Simulation summary

formula, system, theory, remark, result
bare TiN(100), "MoO2Cl2 adsorbed on a full inhibitor layer of CF3C2H4SH (bound by CF3C2H4SH → C3H4SF3* + ½ H2; 5.6 per nm²), less one molecule per cell,, 1.78 nm² cell", r2SCAN+rVV10, "the adsorbed precursor has a lower state, perhaps behind a barrier", total Bader charge of the adsorbed molecule 0.02 e
"amorphous Ta2O5 with 4.7 OH per nm², carrying the product of O-H* + Mo(C6H6)2 → O-Mo(C6H6)(C6H6·H)*", "H2 adsorbed, 1.27 nm² cell", r2SCAN+rVV10, one patch of a glass that a learned potential made; the slab has a lower form, "adsorption-induced change in cell dipole moment, positive with the positive end outward -0.01 e Å; zero-point correction to the adsorption energy, ΔE_ZPE 0.05 eV; entropy of adsorption in the harmonic approximation at 250 °C and 1 bar -68 J/(mol K)"
a-SiO2 (4.1 OH/nm²), "reaction O-[C3H9Si]* + Mn(iPr-amd)2 → O-Mn(iPr-amd)* + [C3H9Si]iPr-amd (Mn(iPr-amd)2 = bis(N,N'-diisopropylacetamidinato)manganese) at a full inhibitor layer of (dimethylamino)trimethylsilane (bound by SiMe3(NMe2) + H* → SiC3H9* + C2H7N; 2.8 per nm²), at a gas pressure of 10 Pa, in a 1.45 nm² simulation cell", transition-state theory on ωB97M-V//r2SCAN+rVV10, not checked against measurements; a higher saddle may lie on the way; an unconfirmed saddle; one patch of a glass that a learned potential made; the slab has a lower form; with estimated vibrations, "log10 of the net rate per site in s⁻¹ at 150 °C, for this reaction in the absence of competing ones -33.1; log10 of the net rate per site in s⁻¹ at 250 °C, for this reaction in the absence of competing ones -28.1; log10 of the net rate per site in s⁻¹ at 350 °C, for this reaction in the absence of competing ones -24.7"
"silicon (100) surface, 2×1 dimer reconstruction, with one hydrogen atom on each dimer atom", "bis(tert-butylimido)bis(dimethylamido)molybdenum adsorbed, at a gas pressure of 10 Pa, in a 2.36 nm² simulation cell", transition-state theory on rev-vdW-DF2//r2SCAN+rVV10, not checked against measurements, "common logarithm of the fraction of sites occupied by the intact molecule at equilibrium at 250 °C, disregarding reactions -10.3"